[r²SCAN shifted to the HSE06 gap] monoclinic TmAc2ScS6 in P21/c: refractive index at 589 nm (at 56° from a) = 2.57, refractive index at 589 nm (at 21° from c) = 2.57, refractive index at 589 nm (along b) = 2.60